Calculated properties

compound, case, method, remark, adsorption energy (negative if bound) [eV]
MoO₂Cl₂/AlN(10-10) adsorption system with a bare substrate, "intact molecule, surface coverage 1.08 nm^-2", rev-vdW-DF2//r²SCAN+rVV10, "not checked against measurements; partly dissociated, with a bond stretched by over 18%; at best metastable, as a reacted form is lower in r2SCAN+rVV10", -4.11